First-principles data

Hf5CN4 (#166), ε_biax = +0.75% in the (0001) plane by SevenNet-0 (machine-learned potential) → volume 11.9 Å³ per atom
Ru2CSi (P21) by MACE-MPA-0 (machine-learned potential) → lowest optical phonon at the zone centre (negative if imaginary) 125.4 cm⁻¹
MgCdZn2O4 (P3m1), at 16 GPa by MACE-MPA-0+D3(BJ) (machine-learned potential) → volume 11.8 Å³ per atom
Ba3WS6 (Fm-3m), at 6 GPa by GGA-PBE → lattice constant a 10.20 Å, density 4.930 g/cm³, mean distance to the nearest neighbour 2.631 Å, shortest distance from W to its first shell of neighbours 2.331 Å, longest distance from W to its first shell of neighbours 2.331 Å, change in volume -9.421 %
Sr2CuO3 (Immm), on the lattice of Ca2CuO3 by PW91 → density of states within about 0.2 eV of the Fermi level 0.106 states/eV per atom
TiSi3O8 (#187), P-6m2 ordered phase, 50% dissimilar pairs by r²SCAN → calculated band gap 4.75 eV
L12 Ni3Ga by GGA-PBE → net magnetic moment 0.19 μB per atom [experiment: Ni3Ga (Pm-3m): saturation moment per atom = 0.029 μB (doped with 0.1 at.% Fe; printed per Fe atom, magnetization)]
GeSi2 (#12), +3% strain applied along the [100] axis by r²SCAN → calculated smallest direct gap 0.463 eV
Sn6S5Se (#38), pressure: 2 GPa by GGA-PBEsol → volume 22.5 Å³ per atom
NaBiSSe (#160) by GGA-PBE → density 5.480 g/cm³, mean distance to the nearest neighbour 2.913 Å, lattice constant a 4.148 Å, lattice constant c 20.93 Å, mean distance from the Bi site to its 6 nearest neighbours 2.915 Å
La2CoPtSi2 (#59) by GGA-PBE → net magnetic moment 0.01 μB per atom
Sr3Zr2TiO9 (#65) by SevenNet-0 (machine-learned potential) → formation energy -3.20 eV per atom
Y2ScAlO6 (#187), at the lattice parameters of La2ScAlO6 by B3LYP → calculated band gap 5.03 eV
MoSeTe (R3m), +6.75% shear strain between [1-100] and [11-20] by r2SCAN+rVV10 → lowest optical phonon at the zone centre (negative if imaginary) 137.5 cm⁻¹
ordered TiSi0.625Ge0.375 (#10) by GGA-PBEsol → shortest distance from Si to its first shell of neighbours 2.572 Å, longest distance from Si to its first shell of neighbours 3.013 Å
Ta2V3Si (#194), ε_biax = +3% in the (0001) plane by r²SCAN → volume 15.1 Å³ per atom
TiMo3Se4Te4, 2D form by PBE+SOC → density of states within about 0.2 eV of the Fermi level 0.401 states/eV per atom
HfSSe (P3m1), +1.2% shear strain between [11-20] and [1-100] by PBE+D3(BJ) → energy relative to the unstrained cell 0.553 meV/atom, shear stress 0.648 GPa
In2Ga3Sb5 (I-4m2), +2.4% biaxial strain in the (001) plane by GGA-PBEsol → strain normal to the (001) plane -2.473 %
Fe2RuNi2 (#107) by rSCAN → density of states within about 0.2 eV of the Fermi level 0.790 states/eV per atom, spin polarisation near the Fermi level -36.74 %, largest spin moment on one atom 2.945 μB
Ca3V2O7 (#36) by PBE+U → formation energy -3.01 eV per atom
ordered Hf0.5Zr0.5Ni3 (#187) by GGA-PBE → formation energy -0.49 eV per atom
ZrWMo4N6 (P3m1), +2.4% uniaxial strain along [1-100], other dimensions held by PET-MAD-S 1.6 (machine-learned potential) → energy relative to the unstrained cell 7.941 meV/atom, uniaxial stress, positive in tension 10.04 GPa
ordered Mo0.5W0.5Te2, 2D form, +1.5% in-plane biaxial strain by Stillinger-Weber (force field) → energy relative to the unstrained cell 5.285 meV/atom, mean in-plane stress, positive in tension 1.485 N/m
ZrMoN2 (#164), ε_biax = +1% in the (0001) plane by SevenNet-0 (machine-learned potential) → energy relative to the unstrained cell 2.978 meV/atom, mean in-plane stress, positive in tension 4.255 GPa
Zr4In2CN (#164), at the lattice parameters of Ti4In2CN by GGA-PBEsol → density of states within about 0.2 eV of the Fermi level 0.332 states/eV per atom
IrCo2 (#12) by WC → density of states within about 0.2 eV of the Fermi level 1.452 states/eV per atom, spin polarisation near the Fermi level -23.07 %, largest spin moment on one atom 1.663 μB
IrCuAl (#156), at the lattice parameters of CoCuAl by GGA-PBEsol → calculated band gap 0.00 eV
LaPb2NbO6 (Pmm2) by GGA-PBE → volume 18.3 Å³ per atom
InGaSTe (#6) by GGA-PBE → calculated band gap 1.00 eV
MnFeCo3Ni3 (#115), ε_biax = -2% in the (001) plane by r²SCAN → calculated band gap 0.00 eV
WS2 (tungsten(IV) sulfide), 2D form by GFN1-xTB (tight binding) → calculated band gap 2.16 eV